Computed values

Calculations on tetragonal Sc$_2$InAlN$_4$ (No. 99) with HLE17 yield a mean electron effective mass of 0.36 electron masses.
With HSE06, we obtain for monoclinic Mg$_2$Zn$_2$HfSnO$_8$ (No. 12) a mean electron effective mass of 0.32 electron masses.
Calculations on tetragonal MgCdZn$_2$S$_4$ (No. 82) with rev-vdW-DF2 yield a mean electron effective mass of 0.18 electron masses.
With PBEsol, we obtain for trigonal Y$_3$LuO$_6$ (No. 156) a mean electron effective mass of 0.79 electron masses.
Calculations on triclinic Ag$_2$AlGaSSe$_3$ (No. 1) with r²SCAN yield a mean electron effective mass of 0.16 electron masses.
Calculations on trigonal BaTaBiO$_6$ (No. 149) with r²SCAN+D3(BJ)-ATM yield a mean electron effective mass of 0.51 electron masses.
Calculations on trigonal SrAg$_2$Se$_2$ (No. 164) with revTPSS yield a mean electron effective mass of 0.10 electron masses.
With r²SCAN, we obtain for trigonal Ca$_2$CN$_2$F$_2$ (No. 164) a mean electron effective mass of 0.64 electron masses.
Calculations on tetragonal LiSr$_2$AgO$_4$ (No. 123) with r²SCAN yield a mean electron effective mass of 1.02 electron masses.
With vdW-DF2, we obtain for rhombohedral NaSr$_2$RbCl$_6$ (No. 146) a mean electron effective mass of 0.43 electron masses.
With LDA, we obtain for monoclinic Ba$_2$HgO$_2$Br$_2$ (No. 12) a mean electron effective mass of 0.49 electron masses.
Calculations on monoclinic CdAsO$_2$Cl (No. 11) with PBEsol+D3(BJ) yield a mean electron effective mass of 0.82 electron masses.
With HSE06+D3(BJ), we obtain for triclinic P$_4$SeS (No. 2) a mean electron effective mass of 0.29 electron masses.
Calculations on Bi4S5Te (C2/m) with TM (remark: doubtful) yield a mean electron effective mass of 0.18 electron masses.
With r²SCAN+D3(BJ), we obtain for monoclinic NaLiCdO$_2$ (No. 12) a mean electron effective mass of 0.36 electron masses.
Calculations on tetragonal LuScCu$_2$O$_2$S$_2$ (No. 99) with PBEsol yield a mean electron effective mass of 0.31 electron masses.
Calculations on trigonal Cd$_3$PbSTe$_3$ (No. 156) with PBEsol yield a mean electron effective mass of 0.26 electron masses.
Calculations on trigonal MgPbSe$_2$ (No. 164) with r²SCAN yield a mean electron effective mass of 0.28 electron masses.
With r²SCAN+D3(BJ)-ATM, we obtain for Mg5S3SeTe (R3m) a mean electron effective mass of 0.26 electron masses.
Calculations on rhombohedral Cs$_2$Rb$_2$CdP$_2$ (No. 166) with PBEsol yield a mean electron effective mass of 0.29 electron masses.
With HSE06, we obtain for LiIrS2 (P-3m1) a mean electron effective mass of 0.54 electron masses.
Calculations on cubic CsPd$_2$H (No. 227) with LDA yield a mean electron effective mass of 0.48 electron masses.
Calculations on ThOHCl (R-3m) with rVV10 (remark: doubtful: two programs disagree under rVV10) yield a mean electron effective mass of 3.69 electron masses.
Calculations on rhombohedral InAl$_5$N$_4$P$_2$ (No. 146) with HSE06 yield a mean electron effective mass of 0.27 electron masses.
Calculations on GaAl3P2Sb2 (P-4m2) with r²SCAN+D4+SOC yield a mean electron effective mass of 0.40 electron masses.
With BEEF-vdW, we obtain for monoclinic RbCdIrI$_4$Cl$_2$ (No. 5) a mean electron effective mass of 1.49 electron masses.
With TASK, we obtain for rhombohedral Zn$_5$S$_4$Te (No. 160) a mean electron effective mass of 0.23 electron masses.
Calculations on monoclinic Rb$_2$ThAu$_2$Se$_4$ (No. 12) with r²SCAN yield a mean electron effective mass of 0.32 electron masses.
Calculations on tetragonal Cs$_2$SrCdBi$_2$ (No. 115) with PBEsol (remark: doubtful: the gap is so narrow that the bands may be inverted) yield a mean electron effective mass of 0.07 electron masses.
With PBEsol, we obtain for cubic rubidium hexafluorogermanate a mean electron effective mass of 0.66 electron masses.
With r²SCAN, we obtain for monoclinic NaPS$_2$ (No. 15) (remark: doubtful) a mean electron effective mass of 0.56 electron masses.
Calculations on CsKPdC2 (P3m1) with HSE06 yield a mean electron effective mass of 0.56 electron masses.